DFT results

SevenNet-l3i5 (machine-learned potential) gives Ta2VGe6 (space group No. 21) a heat of formation of -0.19 eV atom⁻¹.
HSE06 hybrid DFT predicts that Al7N3Sb4 (space group No. 146) has a heat of formation of -0.41 eV atom⁻¹.
SevenNet-l3i5+D3(BJ) (machine-learned potential) predicts that H2P2ZrO6 (space group No. 164) has a heat of formation of -2.13 eV atom⁻¹.
DFT (PBEsol) predicts that Fr2Li2Hg2TeSe3 (space group C2) has a heat of formation of -0.85 eV atom⁻¹.